{"formula": "Al(CH3)3 adsorbed on Al/Co-terminated CoAl(110) precovered with 6.6 Cl per nm²", "case": "0.91 nm² cell", "xc": "optB88-vdW//rev-vdW-DF2", "remark": "the same calculation in rev-vdW-DF2 missed its lab check on clean surfaces", "adsorption energy, with more negative values meaning stronger binding [eV]": -0.62}
{"formula": "bixbyite In2O3", "sg": "Ia-3", "case": "C on O's site next to interstitial H, charge 0, spin 1/2, about C1 symmetry, nucleus: In with 5 O at 2.14 to 2.26 Å and 1 C at 2.20 Å, 2.2 Å from the atom with the most spin", "xc": "HSE06", "remark": "this charge is never the stable one", "e²Qq/h of ¹¹⁵In [MHz]": -284, "asymmetry of the EFG tensor": 0.61, "Voronoi spin population of the atom [electrons]": 0.014, "Ns↑ − Ns↓ in the atom's PAW sphere [electrons]": -0.001, "p-orbital spin population in the atom's PAW sphere [electrons]": 0.007, "d-orbital spin population in the atom's PAW sphere [electrons]": 0.007}
{"formula": "loss of PF3 from adsorbed RuH2(PF3)4, giving RuH2(PF3)3* and PF3*, on Al-terminated RuAl(100) already carrying 4.3 C2H5 per nm²", "case": "lateral cell area: 1.61 nm²", "xc": "r²SCAN+rVV10//rev-vdW-DF2", "remark": "the same calculation in rev-vdW-DF2 missed its lab check on clean surfaces' barriers; the barrier may be too high, as the path starts above the reactants' lowest state", "ETS − E(gas-phase reactant) [eV]": 0.90}
{"formula": "amorphous InGaZnO4 quenched at 270 K/ps", "case": "O atom (bonded to 2 In and 2 Zn; 3.38 Å from the defect) at an O vacancy holding one H (charge -1; as H on metal; the missing O was bonded to 1 In, 1 Ga and 2 Zn; nearest metals Ga at 1.7 Å, Zn at 1.9 Å, In at 2.1 Å, Zn at 2.2 Å and Zn at 3.4 Å)", "xc": "LAK on r²SCAN geometries", "remark": "such values missed their lab check; a learned potential made the glass; metals trap two of the electrons, and in HSE06 such forms are almost never as stable as charge +1", "C_Q (e²qQ/h) of ¹⁷O [MHz]": 2.00}
{"formula": "inverse spinel dizinc stannate", "sg": "P4122, #91", "case": "Se_O, 8d lattice site, coordination shell of 3 zinc and 1 tin atoms, mean neighbour distance 2.04 Å", "xc": "HSE06", "nearest-neighbour distance dNN of Se (neighbour: O), charge +4 [Å]": 1.79, "selenium displacement from the lattice site in the +4 charge state [Å]": 1.67, "nearest-neighbour distance dNN of Se (neighbour: O), charge +2 [Å]": 1.87, "selenium displacement from the lattice site in the +2 charge state [Å]": 0.63, "nearest-neighbour distance dNN of Se (neighbour: Zn), charge 0 [Å]": 2.34, "selenium displacement from the lattice site in the 0 charge state [Å]": 0.34}
{"formula": "pristine Si(100) in the p(2×2) buckled-dimer reconstruction after an uptake of 1.7 HBr nm⁻²", "case": "recoil ejection of H from the surface, H atom 0.64 Å below the topmost atom, with 1 H-Si bond to the surface, recoil along the outward surface normal, 1.18 nm² cell, 0 K", "xc": "r²SCAN molecular dynamics", "remark": "this method missed its lab check on differences between elements' cohesive energies; from the kinematics of one elastic head-on hit from behind, so not a sputtering threshold", "min. He ion impact energy for threshold recoil [eV]": 5.61, "min. Ne ion impact energy for threshold recoil [eV]": 19.9, "min. Ar ion impact energy for threshold recoil [eV]": 37.5, "min. Kr ion impact energy for threshold recoil [eV]": 76.7, "min. Xe ion impact energy for threshold recoil [eV]": 119, "knock-on threshold (incident electron energy) [keV]": 1.65}
{"formula": "polar orthorhombic (Pca21) ZrO2 with Er on 6.25% of the cation sites and compensating vacancies on 1.56% of the O sites", "case": "(111) film at +2% biaxial strain, one quasi-random Zr30Er2O63 cell, lowest unconstrained path found for polarization reversal in 32 formula units", "xc": "LDA", "remark": "not checked against measurements", "energy barrier for polarization reversal [meV per formula unit]": 11.8}
{"formula": "amorphous oxide of In and Zn in the atomic ratio 5:1", "case": "In atom (bonded to 4 O and 1 H; to 6 O without the defect; 1.91 Å from the defect) at an O vacancy holding one H (charge +1; as H on metal; the missing O was bonded to 4 In; nearest metals In at 2.0 Å, In at 2.3 Å, In at 2.5 Å, In at 2.9 Å and Zn at 3.4 Å)", "xc": "r2SCAN", "remark": "not checked against measurements; a learned potential made the glass; without the cell's charged background, about 0.2 eV higher per unit of positive charge; with the core hole its sign may differ", "In 1s XPS binding energy shift (initial-state approximation) referenced to the mean of all In sites in the defect-free film [eV]": 0.26, "In 1s BE shift (initial state only, same atom, defective minus pristine) [eV]": 0.40}
{"formula": "polar o-HfO2 with 12.5% of the cations replaced by Gd and 3.12% of the O sites left vacant as compensation", "case": "(001) film, -2% biaxial strain, Hf28Gd4O62 SQS cell, homogeneous polarization switching via the tetragonal phase", "xc": "r²SCAN+rVV10", "remark": "not checked against measurements", "energy barrier for polarization reversal [meV per formula unit]": 46.6, "energy difference between the reversed and initial states at fixed dopant positions [meV per formula unit]": 43.6, "spontaneous polarisation along c, taken as half the switched charge [μC/cm²]": 40.7}
{"formula": "Ru(acac)2(CO)2* → Ru(CH3C(O)CHC(CH2)O)(acac)(CO)2* + H* step on Ru(0001) with 4.4 C2H5 per 100 Å² preadsorbed", "case": "1.59 nm² cell, acac: acetylacetonate", "xc": "harmonic transition-state theory on optB88-vdW//rev-vdW-DF2", "remark": "the same calculation in rev-vdW-DF2 missed its lab check on clean surfaces' barriers; the layer rearranges into a higher form than its reference, and a lower one may exist; the search may have missed a lower arrangement of the layer; any barrier to entering the layer is left out; may be too fast, as any rise to the separated fragments isn't counted", "log10(reaction probability per collision from the gas) at 300 °C, site blocking by the layer ignored": 0.0}
{"formula": "zincblende ZnS(110) surface with one H2S adsorbed per surface Zn atom and 1/3 of the molecules dissociated to SH + H", "case": "band of the less bonded S-H stretch of hydrogen-bonded SH2 bonded to Zn (the higher in wavenumber of 2 such; one mode per cell) at the reacting site after the step S-H* + SiMe3(NMe2) → S-SiMe3* + HNMe2, A_cell = 1.2 nm²", "xc": "r²SCAN+rVV10", "remark": "the product may have lower forms", "harmonic vibrational frequency [cm⁻¹]": 2500, "ω_harm (D in place of H) [cm⁻¹]": 1796}
{"formula": "germanium dangling bond with two Ge neighbors and one O neighbor, near the interface between Ge(001) and Al2O3", "case": "0.9 Å into the Ge from interface 1, the upper (001) face of Ge against Al2O3, total charge 0, reaction: Ge• + HF → Ge-F + H", "xc": "HISS + transition-state theory with a kT/h prefactor", "remark": "one path at one site in one model; the released atom ends up bonded, not free; the products have a lower arrangement; not checked against measurements", "log10 of the backward rate constant in s⁻¹, including ZPE correction, at 125 °C": -0.9, "log10 of the backward rate constant in s⁻¹, including ZPE correction, at 400 °C": 5.0}
{"formula": "Si2H6/NbSi2(10-12) (Si-terminated, Si precoverage 13.7 nm⁻²)", "case": "lateral cell area: 1.53 nm²", "xc": "rev-vdW-DF2", "remark": "the layer has a lower arrangement that the search missed", "net QTAIM charge on the adsorbate [e]": -0.04, "ΔWF on adsorption [eV]": -0.05, "highest harmonic wavenumber of the adsorbate [cm⁻¹]": 2155}
{"formula": "Ta(OH)Br4 + H2O → Ta(OH)2Br3 + HBr (gas-phase protonolysis)", "xc": "ωB97X-D3(BJ)", "activation entropy at 298 K and 1 bar relative to the separated reactants on the singlet surface [J/(mol K)]": -154.3, "zero-point vibrational energy contribution to the enthalpy of activation from separated reactants along the singlet path [kJ/mol]": -4.6}
{"formula": "BCl3 adsorbed on the clean m-WO3(001) surface", "case": "non-dissociative adsorption, θ = 0.92 nm⁻²", "xc": "HSE06-D3//r²SCAN+rVV10", "remark": "not checked against measurements", "Ead (negative values indicate attraction to the surface) [eV]": -0.90}
{"formula": "aluminum substituting for gallium near the interface of amorphous Al2O3 on amorphous InGaZnO4", "case": "distance to interface 1 = 1.1 Å, in a-InGaZnO4, O coordination number 4", "xc": "TASK", "remark": "one site in one model; shallow levels aren't counted", "Fermi-level-independent charge state in the band gap of amorphous InGaZnO4 [e]": 0.00}
{"formula": "hydroxylated hexagonal La2O3(0001) surface with 10.0 OH/nm²", "case": "reaction O-H* + TaCl5 → O-TaCl4* + HCl (first ligand exchange), lateral cell area of 1.20 nm²", "xc": "RPBE//r²SCAN+rVV10", "remark": "r2SCAN+rVV10 missed its lab check on barriers; a higher saddle may lie on the way; other bonds change too; the saddle covers only a later part of the step; the saddle may be that of another motion", "activation barrier relative to the adsorbed state [eV]": 0.86, "overall barrier height, largest energy difference between any state and a later, higher one, counting desorption [eV]": 0.86}
{"formula": "reaction CO2* → CO* + O* on Si-terminated tetragonal MoSi2(112) precovered with 9.7 CO per nm²", "case": "lateral cell area: 1.24 nm²", "xc": "r²SCAN+rVV10//rev-vdW-DF2", "remark": "the same calculation in rev-vdW-DF2 missed its lab check on clean surfaces' barriers; the surface itself rearranges; the layer rearranges into a lower form than its reference; an adsorbed state may be short-lived; the layer has a lower arrangement that the search missed; the layer rearranges into a higher form than its reference, and a lower one may exist; may include a further rebuilding of the surface; the products may have a lower form, or attract; the top lies below the separated reactants or products", "activation energy of the reverse reaction from the separately adsorbed products [eV]": -0.13}
{"formula": "the reaction IrCl(CO)3* → IrCl(CO)2* + CO* on Si-terminated IrSi(011) (axes b < a < c) precovered with 7.6 Cl per nm²", "case": "1.57 nm² cell", "xc": "rev-vdW-DF2", "remark": "the layer rearranges into a higher form than its reference, and a lower one may exist", "breaking Ir-C bond distance at the TS [Å]": 2.54, "transition-state imaginary-mode wavenumber with immobile slab atoms, sign dropped [cm⁻¹]": 91, "q_Bader(ads) at the TS [e]": -0.85, "zero-point vibrational energy correction to the forward reaction barrier [eV]": 0.00}
{"formula": "Si-Ce co-doped m-ZrO2 (P21/c), 3.12 cat% Si and 3.12 cat% Ce", "case": "fully relaxed, single Zr30SiCeO64 SQS", "xc": "r²SCAN+rVV10", "remark": "not checked against measurements", "average high-frequency dielectric constant ε∞": 4.86}
{"formula": "bare monoclinic HfO2(001)", "case": "ordered monolayer of the phosphonic acid C7H9O3P (R-PO(OH)2 → RPO3H* + H*, R = benzyl, H* on a surface anion), 2.53 molecules per nm², 2 per cell", "xc": "optB88-vdW on rev-vdW-DF2 geometries", "remark": "not checked against measurements; the surface may rebuild to a lower form; protons moved, so the layer isn't quite the equation's product; includes a rearrangement of the surface", "energy of reaction per attached molecule starting from the unfunctionalised substrate and the gas (negative if downhill) [eV]": -4.43}
{"formula": "wurtzite gallium(III) nitride", "sg": "P63mc, #186", "case": "Pd_Ga, charge +1, spin 1, about C3v symmetry, nucleus: Pd with 4 N at 1.97 to 2.06 Å, part of the defect and with the most spin", "xc": "DD-PBE0 on HSE06 geometries", "Voronoi spin population of the atom [electrons]": 0.797}
{"formula": "hafnium substituting for zinc near the interface of amorphous HfO2 on amorphous InGaZn4O7", "case": "distance to interface 1 = 0.2 Å, in a-HfO2, O coordination number 4", "xc": "r2SCAN", "remark": "one site in one model; shallow levels aren't counted", "Fermi-level-independent charge state in the band gap of amorphous InGaZn4O7 [e]": 2}
{"formula": "aqueous cleavage of the Si-Sb bond of SiH2(OH)-SbH2 (a cluster model of antimony-doped silicon) by HF with H3O⁺", "case": "explicit solvation by 3 extra waters, 1 molar etchant in preassociated form, associative channel", "xc": "r²SCAN-D4/SMD//B3LYP-D4", "remark": "this method missed its lab check", "effective activation Gibbs energy at 25 °C (maximum rise above the lowest preceding minimum, reactants included) [kJ/mol]": 78.3, "log10 of the Eyring rate constant per bond (s⁻¹) at 25 °C and 1 M preassociated etchant": -0.9}
{"formula": "six-coordinate site of α-AlF3(01-12)", "case": "reaction Al* + F* + HNMe2(g) → Al(NMe2)* + HF(g) at a top Al atom (originally bonded to 6 F), A = 1.92 nm² per surface cell", "xc": "rev-vdW-DF2//r²SCAN+rVV10", "remark": "not checked against measurements", "reaction energy of ligand uptake [eV]": 1.10}
{"formula": "α-gallia", "case": "Mg_Ga, in the q = -1 charge state", "xc": "HSE06 (partly with r²SCAN force constants) + T-matrix", "remark": "not checked against measurements; the defect's scattering is probably a little low; a charged defect's resonance can depend on the cell's size", "lowest frequency of resonant phonon scattering, identified from phase shifts, sharp or broad [THz]": 4.8}
{"formula": "reactant complex of the gas-phase protolysis Ru(Me-amd)2(CO)2 + HN(CH3)2 → Ru(N(CH3)2)(Me-amd)(CO)2 + HMe-amd", "case": "singlet; HMe-amd: N,N'-dimethylacetamidine, Me-amd: N,N'-dimethylacetamidinate", "xc": "ωB97X-D3(BJ)", "entropy difference ΔS vs. free reactants (298 K, 1 bar) [J/(mol K)]": -202.5, "net Hirshfeld charge on the first reactant moiety [e]": -0.12}
{"formula": "amorphous oxide of In and Zn in the atomic ratio 1:2", "case": "In atom (with a share of the trapped electrons; neighbours O at 2.08, 2.08, 2.32 and 2.36 Å; nearest metal In at 2.91 Å; 3.43 Å from the defect) at interstitial H (charge -1; as a hydroxyl; nearest metals Zn at 2.5 Å, Zn at 2.6 Å, Zn at 2.7 Å, Zn at 2.8 Å and Zn at 2.9 Å)", "xc": "HSE06 on r²SCAN geometries", "remark": "such values missed their lab check, which had only other elements; a learned potential made the glass; it may ionize in a larger cell; metals trap two of the electrons, and in HSE06 such forms are almost never as stable as charge +1; includes a lasting rearrangement of the glass", "quadrupole coupling constant C_Q of ¹¹⁵In [MHz]": -342, "asymmetry ηQ of the quadrupole coupling tensor": 0.76}
{"formula": "titanium trialuminide (Al3Ti)", "sg": "I4/mmm, #139", "case": "antisite–interstitial pair (Ti_Al + Al_i), most stable configuration found, D0_22 phase", "xc": "r²SCAN + dilute-defect thermodynamics with r²SCAN vibrations", "remark": "not checked against measurements; uses lower magnetic states in which it wasn't relaxed", "log10 of the equilibrium defect concentration per lattice site at 400 °C in the stoichiometric crystal": -24.2, "log10 ceq (per lattice site) at 400 °C, Al-rich by 0.2 at.%": -29.5, "log10 ceq (per lattice site) at 400 °C, Ti-rich by 0.2 at.%": -18.9}
{"formula": "the aqueous cleavage of the Ta-O bond of TaO(OH)2-OTaO(OH)2 (a cluster model of Ta2O5) by H2PO4⁻", "case": "3 further explicit waters, etchant at 1 mol/L, a path on which the metal first binds the new group", "xc": "r²SCAN-D4/SMD//B3LYP-D4", "remark": "this method missed its lab check; the change with temperature is unreliable; the metal has fewer neighbors than in many solids, so may react far more easily than its film; the metal may hold too few waters; ωB97M-V's barriers on metals are below measured ones; forms with a further bridge, which can be much lower, were left out", "log10 of the Eyring rate constant per bond (s⁻¹) at 80 °C and 1 M etchant": 4.3, "log10 of the Eyring rate constant per bond (s⁻¹) at 160 °C and 1 M etchant": 5.8}
{"formula": "bare Ni(111)", "case": "ordered monolayer of the carboxylic acid C12H25NO2 (R-COOH → RCOO* + ½ H2, R = 11-aminoundecyl), 5.5 molecules per nm², 2 per cell", "xc": "rev-vdW-DF2", "remark": "this kind of calculation missed its lab check; such changes were mostly too negative", "work function change upon coating [eV]": -2.31}
{"formula": "α-cristobalite SiO2(101) slab bearing 4.9 single silanols (≡Si-OH) per square nanometer of surface", "case": "band of the umbrella of CH3 bonded to N (4 modes per cell) at the reacting site after the step O-SiMe3* + ZrCp(NMe2)3 → O-Zr(C5H5)(NMe2)2* + SiMe3(NMe2) (earlier: SiMe3(NMe2) binds at O-H and loses NMe2 as HNMe2), A_cell = 1.6 nm²", "xc": "r²SCAN+rVV10", "remark": "not checked against measurements; the product may have lower forms", "surface-normal component of the infrared intensity per cell [km/mol]": 0.5}